DD-RSH-CAM predicts that C7H4I2Se (space group P2_1/m, #11) has a computed bandgap energy of 2.09 eV.
HSE06@PBE predicts that GeSi7 (space group Cm, #8) (+1.6% biaxial strain in (010), no Poisson relaxation) has a computed bandgap energy of 1.05 eV.
rev-vdW-DF2 predicts that Mo3S3SeTe2 (space group Cm) has a computed bandgap energy of 0.65 eV.
DFT-LDA predicts that intermetallic WMoRu2 (space group P4/mmm, #123) has a computed bandgap energy of 0.00 eV.
HSE06+D3(BJ) predicts that AgSbS16F6 (space group C2/c, #15) (under 1.5 GPa) has a computed bandgap energy of 3.50 eV.
DD-RSH-CAM predicts that MgCd3Te4 (magnesium cadmium telluride) (space group Amm2, #38) has a computed bandgap energy of 1.97 eV.
r2SCAN meta-GGA gives intermetallic Cd2LaRh (space group Cmcm, #63) (uniaxial [010] strain of +2%) a computed bandgap energy of 0.00 eV.
PBE0 predicts that ZrSnPt2Se8 (space group P1) has a computed bandgap energy of 1.74 eV.